Calculated properties

scheelite-type calcium molybdate was studied in PBE0, where its formation energy equals -2.56 eV/atom. In the lab, it shows a formation enthalpy of -372.3 kcal/mol, or -2.691 eV/atom (298 K).
Within hybrid DFT (HSE06), cubic magnesium germanide is found to have a formation energy of -0.32 eV/atom. When it is measured, the formation enthalpy is -27.53 kcal/mol, or -0.3979 eV/atom (298 K).